Q: What does ωB97M-V//ωB97X-D3(BJ) give for the gas-phase dissociation Ni(O2CH)⁺ → Ni + O2CH⁺ (rearranged) (remark: not checked against measurements)?
A: The energy of dissociation at 0 K is 3.34 eV.